Q: What does hybrid DFT (HSE06) give for Na incorporated on the Ga sublattice in hexagonal GaN (charge +1, spin 3/2, about C3v symmetry, nucleus: Ga with 4 N at 1.92 to 1.96 Å, 1.96 Å from the atom with the most spin, mean of 3 alike) (remark: the isotropic part lacks core polarization)?
A: The ⁶⁹Ga isotropic hyperfine coupling is -31.1 MHz and the axial hyperfine coupling constant b of ⁶⁹Ga (with A∥ = a + 2b) is 0.93 MHz.